Simulation summary

[RPBE//rev-vdW-DF2] the reaction Ru(OH)F4* + H* → RuF4* + H2O* on Ru(0001) (remark: the saddle is only one stage's, and another may be higher; DFT didn't follow the whole path): ΔE‡ from the separately adsorbed reactants = 1.20 eV
[rev-vdW-DF2] the reaction MoO(OH)Br2* + H* → MoOBr2* + H2O* on Mo(110) (remark: this method missed its lab check; only an estimate, as no saddle converged; further bonds break past the saddle; the top lies below the separated reactants or products): ΔE‡ from the separately adsorbed reactants = 1.30 eV
[rev-vdW-DF2] reaction SiBr* + H* → HBr* + Si* on Si-terminated C49-TiSi2(021) (axes a < c < b) (remark: this method missed its lab check): ΔE‡ from the separately adsorbed reactants = 1.60 eV
[rev-vdW-DF2] NH3* + F* -> NH2* + HF* on W (110) (remark: this method missed its lab check; a lower minimum lies just before the saddle): ΔE‡ from the separately adsorbed reactants = 1.03 eV
[rev-vdW-DF2] reaction Rh(EtCp)(chd)* + O* → Rh(cyclo[CH2CHCHCHCHCH])(EtCp)* + OH* on Rh(111), chd: 1,3-cyclohexadiene (remark: this method missed its lab check): ΔE‡ from the separately adsorbed reactants = 1.18 eV
[r²SCAN+rVV10//rev-vdW-DF2] reaction Pt(MeCp)(CH3)3* + H* → Pt(MeCp)(CH3)2* + CH4* on Si-terminated PtSi(011) (axes b < a < c) (remark: the same calculation in rev-vdW-DF2 missed its lab check): ΔE‡ from the separately adsorbed reactants = 1.17 eV
[rev-vdW-DF2] the reaction N(CH3)2* + NH3* → HN(CH3)2* + NH2* on Hf/N-terminated HfN(100) (remark: this method missed its lab check; the program warned about an electronic state; a lower minimum lies just before the saddle; the top lies below the separated reactants or products): ΔE‡ from the separately adsorbed reactants = -0.12 eV
[r²SCAN+rVV10//rev-vdW-DF2] reaction Ir(hfac)* + O* → Ir(CF3C(O)CC(CF3)O)* + OH* on Ir(211), hfac: hexafluoroacetylacetonate (remark: the same calculation in rev-vdW-DF2 missed its lab check): ΔE‡ from the separately adsorbed reactants = 1.60 eV
[rev-vdW-DF2] Al(N(CH3)2)2* + TiBr4* → Al(N(CH3)2)2Br* + TiBr3* on the Al-terminated γ-TiAl(110) surface (remark: this method missed its lab check; the program warned about an electronic state; close to its periodic image, so may depend on the cell's size; a lower minimum lies just before the saddle): ΔE‡ from the separately adsorbed reactants = 0.25 eV
[rev-vdW-DF2] reaction Ni(CH2CHCH2)* + H* → Ni* + CH3CHCH2* on Si-terminated NiSi2(111) (remark: this method missed its lab check; the saddle is only one stage's, and another may be higher; DFT didn't follow the whole path): ΔE‡ from the separately adsorbed reactants = 2.05 eV
[rev-vdW-DF2] reaction Ti(CH3)* + H* → Ti* + CH4* on Al-terminated Al3Ti(110) (remark: this method missed its lab check; the saddle is only one stage's, and another may be higher; DFT didn't follow the whole path): ΔE‡ from the separately adsorbed reactants = 0.42 eV
[RPBE//rev-vdW-DF2] surface reaction Al(C2H5)3Cl(ads) + Ta(CH3)3Cl(ads) → Ta(C2H5)(CH3)3Cl(ads) + Al(C2H5)2Cl(ads) on Al-terminated Al3Ta(110) (remark: the barrier may be too low, as DFT didn't follow the whole path; a much lower path may exist; an earlier saddle may be higher): ΔE‡ from the separately adsorbed reactants = 2.17 eV
[RPBE//rev-vdW-DF2] CH3CH(CH3)NCHCHO* + O* -> CH3CH(CH3)NCHCO* + OH* on Ni (111): ΔE‡ from the separately adsorbed reactants = 1.22 eV
[RPBE//rev-vdW-DF2] surface reaction Mo(NH)F2(ads) + H(ads) → Mo(NH)F(ads) + HF(ads) on Mo/N-terminated β-Mo2N(001): ΔE‡ from the separately adsorbed reactants = 1.62 eV
[optB88-vdW//rev-vdW-DF2] the reaction Si3H8* + Br* → SiH3SiH2SiH2* + HBr* on Si-terminated TiSi(210) (axes b < c < a) (remark: the same calculation in rev-vdW-DF2 missed its lab check; an adsorbate has partly split; a lower path, on which other bonds change too, may exist): ΔE‡ from the separately adsorbed reactants = 1.71 eV
[r²SCAN+rVV10//rev-vdW-DF2] the reaction C2H2* + O* → CHC* + OH* on Cu(111) (remark: the same calculation in rev-vdW-DF2 missed its lab check): ΔE‡ from the separately adsorbed reactants = 1.25 eV